We ran ωB97M-V/SMD//B3LYP-D4 on Ge–Ge oxidation in Ge(OH)3–GeH3 (Ge cluster model) by ClO⁻(aq) (microsolvated by 3 additional waters, 1 mol/L etchant, concerted oxidation) (remark: this method missed its lab check; only the oxidant's O transfer was searched, and its Cl transfer may be much faster; ωB97M-V's barriers for Ge and SiGe are far above those from measured etch rates) and found that its gas-phase electronic part of the Gibbs energy barrier at 25 °C is -69.9 kJ/mol, its continuum solvation part of the Gibbs energy barrier at 25 °C is 74.5 kJ/mol, its zero-point part of the Gibbs energy barrier at 25 °C is 12.7 kJ/mol, its thermal enthalpy part of the Gibbs energy barrier at 25 °C is -4.0 kJ/mol and its entropic (-TΔS) part of the Gibbs energy barrier at 25 °C is 67.1 kJ/mol.
We ran HSE on an As vacancy near the interface of Al2O3 on an As-terminated In0.5Ga0.5As(001) surface (9.7 Å into the In0.5Ga0.5As from interface 1, the upper As-terminated (001) face of In0.5Ga0.5As against Al2O3, site bonded to 2 Ga + 2 In) (remark: one site in one model; one charge is only metastable; this method missed its lab check; includes rebonding) and found that its mass-weighted displacement ΔQ between the charge states (+3/+1) is 18.1 amu^½ Å.
When Ge on Y's site next to N on O's site in cubic Y2O3 (space group Ia-3) (charge -2, C1 symmetry, local vibrational mode: the only one, mainly a stretch of Ge-N) is calculated with r²SCAN (remark: its lab check passed, but had no case like this), the harmonic wavenumber is 701 cm-1 and the harmonic wavenumber (¹⁵N in place of ¹⁴N at the defect's N) is 682 cm-1.
We ran HSE06 ΔSCF on r2SCAN+rVV10 geometries on a Cl atom (in AlCl2; bonded to Al; one of 2 alike) of the adsorbed product of the step O-H* + AlCl3 → O-AlCl2* + HCl on hydroxylated wurtzite ZnO(10-10) with 3.0 terminal OH, 3.0 bridging OH and 3.0 H2O per nm² (areal coverage of 0.75 per square nanometer) (remark: its lab check passed, but had no case like this; the product may have lower forms) and found that its core-level Cl 2p3/2 binding energy (from the vacuum level of the adsorbate-free surface, calibrated to one measured line) is 203.67 eV.
We ran RPBE//rev-vdW-DF2 on SiHCl3* → SiHCl2* + Cl* on F-precovered, Si-terminated NbSi2(10-12) (11.7 F/nm²) (supercell area of 1.53 nm²) (remark: the layer has a lower arrangement that the search missed; the barrier may be too high, as the path starts above the reactants' lowest state; the surface itself rearranges; counts from the reactant's rearranged layer; the top may be too high, as its layer is in a higher form than the reactant's; may include a further rebuilding of the surface; the clean surface's value is doubtful) and found that its energy of the transition state less that on the clean surface, both relative to the gas is 1.76 eV.
We ran LAK on r2SCAN geometries on α-Ga2O3 (R-3c) with 1.56 % of the Ga atoms substituted by Ce, i.e. 6.5×10²⁰ Ce per cm³ (periodically doped with neutral impurities, r2SCAN cell parameters from before doping, excluding SOC) (remark: not checked against measurements; dopant states pin the Fermi level, so the carrier count is an estimate) and found that its mean energy of the lowest majority-spin Ce f level in the conduction band (above the valence band edge) is 4.16 eV, its bottom of the lowest majority-spin Ce f level in the conduction band (above the valence band edge) is 4.16 eV, its top of the lowest majority-spin Ce f level in the conduction band (above the valence band edge) is 4.16 eV, its filling of the lowest majority-spin Ce f level in the conduction band is 93 % and its share on Ce of the lowest majority-spin Ce f level in the conduction band is 98 %.
When a boron-for-magnesium substitution next to a scandium-for-magnesium substitution in MgO (charge -1, spin 1/2, about Cs symmetry, nucleus: Sc with 6 O at 2.05 to 2.41 Å and 1 B at 2.38 Å, part of the defect, 2.38 Å from the atom with the most spin) is calculated with PBEsol on HSE06 geometries (remark: not checked against measurements), the quadrupole coupling eQVzz/h of ⁴⁵Sc is -14.9 MHz.
When the reaction Si2Cl6* → 2 SiCl3* on Si-terminated C54-TiSi2(111) precovered with 8.8 Si per nm² (supercell area of 1.36 nm²) is calculated with harmonic transition-state theory on optB88-vdW//rev-vdW-DF2 (remark: the same calculation in rev-vdW-DF2 missed its lab check on clean surfaces' barriers; DFT didn't follow the whole path), the log10 of the forward rate constant in s⁻¹ (200 °C) is 1.9, the log10 of the forward rate constant in s⁻¹ (300 °C) is 3.8, the log10 of the forward rate constant in s⁻¹ (400 °C) is 5.2, the log10 of the backward rate constant in s⁻¹ (300 °C, per site at unit coverages) is -4.9 and the log10 of the reaction probability per collision from the gas (300 °C) is -7.4.
We ran RPBE//rev-vdW-DF2 on SiH3SiH2SiH2 adsorbed on Ni-terminated δ-Ni2Si(100) (axes b < a < c) precovered with 5.7 CO per nm² (1.05 nm² cell) (remark: the same calculation in rev-vdW-DF2 missed its lab check on clean surfaces; the layer rearranges into a higher form than its reference, and a lower one may exist) and found that its formation energy (against SiH4(g) and H2(g)) is -0.13 eV.
We ran optB86b-vdW on r2SCAN geometries on chromium diffusing by the vacancy mechanism in NbB2 (space group P6/mmm, hexagonal) (substituting for Nb, as a complex with a vacant Nb site) (remark: not checked against measurements) and found that its solute-vacancy binding energy (positive if they attract) is -0.01 eV.
We ran r²SCAN on an O atom (bonded to 1 In and 2 Ga; 2.92 Å from the defect) at an O vacancy with one H 2.1 Å away (charge -1; as H on metal; the missing O was bonded to 1 In and 2 Ga; the metals nearest to the vacant site are Ga at 1.4 Å, In at 1.7 Å, Ga at 2.5 Å, Ga at 3.4 Å and Ga at 3.4 Å) in amorphous In-Ga oxide (In:Ga = 1:1) (remark: not checked against measurements; a learned potential made the glass; the structure isn't a minimum in HSE06; metals trap two of the electrons, and in HSE06 such forms are almost never as stable as charge +1; without the cell's charged background, about 0.2 eV higher per unit of positive charge; with the core hole its sign may differ) and found that its initial-state O 1s binding-energy shift (relative to its element's mean in the defect-free film) is -0.12 eV and its initial-state O 1s binding-energy shift (relative to the same atom without the defect) is -0.13 eV.
We ran r²SCAN on one impact of a neutral 25 eV Ar atom on Si(100)-(2×1), with one H on each dimer atom, after adding 5.1 HCl per nm² (incident along the normal, aimed at a point 0.1 Å from the highest Si atom, on a line that passes 1.65 Å from Cl 1.1 Å above the top and 0.10 Å from Si at the top, slab at 0 K) (remark: not checked against measurements; one trajectory, not a mean) and found that its lasting energy change (of the relaxed slab and whatever left it, at rest, over the untouched slab and the free projectile) is 5.56 eV.
When HCOOH* → COOH* + H* on Mo(321) already carrying 10.8 × 10¹⁴ F adatoms/cm² (supercell area of 1.11 nm²) is calculated with harmonic transition-state theory on r2SCAN+rVV10//rev-vdW-DF2 (remark: the same calculation in rev-vdW-DF2 missed its lab check on clean surfaces' barriers), the log10 of the forward rate constant in s⁻¹ (200 °C) is 7.0, the log10 of the forward rate constant in s⁻¹ (300 °C) is 7.9 and the log10 of the forward rate constant in s⁻¹ (400 °C) is 8.5.
We ran rev-vdW-DF2 on AlI3 adsorbed on Al/Co-terminated CoAl(110) precovered with 6.6 Cl per nm² (0.91 nm² cell) (remark: the layer rearranges into a higher form than its reference, and a lower one may exist) and found that its shortest bond from adsorbate Al to surface Co is 2.52 Å, its shortest bond from adsorbate Al to surface Al is 2.82 Å, its shortest bond from adsorbate I to surface Co is 2.59 Å, its shortest bond from adsorbate I to surface Al is 2.79 Å and its longest Al-I bond length within the adsorbate is 2.99 Å.
We ran RPBE//rev-vdW-DF2 on the reaction AlCl3* → AlCl2* + Cl* on Al-terminated Al3Ta(110) precovered with 7.2 Br per nm² (1.4 nm² cell) (remark: the surface itself rearranges; the layer has a lower arrangement that the search missed; may include a further rebuilding of the surface; the reactant is unbound in this method, so this means little) and found that its activation barrier from the adsorbed reactant is 0.76 eV.
When the band of the Ru-W stretch of W bonded to four F and three Ru (mixed with the Ru-F stretch of F bonded to Ru and W; one mode per cell) at the reacting site after the step WF5* → WF4* + F* (earlier: WF6 dissociates at its bond to F) on pristine Ru(0001) (1.0 nm² surface cell) is calculated with r2SCAN+rVV10 (remark: such values missed their lab check in r2SCAN+rVV10; the product may have lower forms), the harmonic wavenumber is 301 cm-1.